Simulation summary

With LDA (CP2K, on a learned potential's structure), we obtain for a (10-13) grain boundary in Ru with O in hole 1 and C for its roomy atom and S for its tight atom a specific GB resistivity γ of 1.256 fΩ m².
Calculations on a Σ19(331) grain boundary in copper decorated with oxygen interstitials at sites 1 and 2 with r2SCAN (CP2K, on a learned potential's structure, mesh ang: 28, transmission mesh ang: 130) yield a specific GB resistivity γ of 0.659 fΩ m².
With LDA (CP2K, on a learned potential's structure, grid ry: 600, mesh ang: 28, transmission mesh ang: 130), we obtain for a Σ3(112) grain boundary in Mo with O in hole 1 and C in hole 2, in a 2-fold cell a specific GB resistivity γ of 1.280 fΩ m².
With LDA (SIESTA, on a learned potential's structure, single-ζ), we obtain for a Σ9(114) grain boundary in Mo with S in hole 1 and C in hole 3 and O for its tight atom a specific GB resistivity γ of 1.756 fΩ m².